Calculated properties

Crystal	System	Method	Remark	Result
gaseous Nb(O)HEt2⁺	doublet, rearranged, cation of: diethylhydridooxoniobium	ωB97X-D3(BJ)	-	Hirshfeld atomic charge of Nb 0.81 e; Hirshfeld atomic charge of O -0.32 e; Hirshfeld spin population ρ_spin(Nb) 0.86; Hirshfeld spin population ρ_spin(O) -0.02
a-Si2N2O	reaction Si-N + HCl → Si-Cl + H-N of one molecule with one Si-N bond, mean over 3 typical bonds	PBE0-D3(BJ) on r²SCAN+rVV10 geometries	the same calculation in r2SCAN+rVV10 missed its lab check on reaction energies; a learned potential made the glass; many such bonds gave no path; at some sites the attacked bond doesn't fully break	E(product) − E(empty glass) − E(free molecule) 1.02 eV
bimolecular gas-phase exchange reaction Pt(CH2CHCH2)2 + SiH3N(CH3)2 → Pt(CH2CHCH2)(N(CH3)2) + SiH3CH2CHCH2	-	ωB97M-V//ωB97X-D3(BJ)	not checked against measurements	enthalpy of the singlet transition state for step 2 of 2 relative to the separated reactants at 298 K 97.1 kJ mol⁻¹
reaction Al(CH3)3* → Al(CH3)2* + CH3* on Al-terminated θ-CuAl2(001) precovered with 3.8 (Cp) per nm²	1.83 nm² cell	harmonic transition-state theory on optB88-vdW//rev-vdW-DF2	the same calculation in rev-vdW-DF2 missed its lab check on clean surfaces' barriers; the surface itself rearranges; the barrier may be far too high, as the path may not begin at the reactant's lowest pose; the layer rearranges into a higher form than its reference, and a lower one may exist; the search may have missed a lower arrangement of the layer	log10(k_f/s⁻¹) at 200 °C -6.3; log10(k_f/s⁻¹) at 300 °C -3.2; log10(k_f/s⁻¹) at 400 °C -1.0